Simulation summary

formula	case	method	remark	mean internuclear distance r of the bonds taking part in the stretch [Å]
low-cristobalite SiO2(101) (single-silanol coverage: 4.9 nm⁻²)	band of the Zn-O stretch of O bonded to Hf and Zn (mixed with the bend of OH bonded to Hf and Si; the lower in wavenumber of 2 such; one mode per cell) at the reacting site after the step Hf-O-H* + ZnEt2 → Hf-O-ZnEt* + C2H6 (earlier: HfCl4 binds at O-H and loses Cl as HCl, then H2O replaces the grafted group's Cl with OH, releasing HCl (three times)), 1.6 nm² cell	rev-vdW-DF2	the product may have lower forms	1.853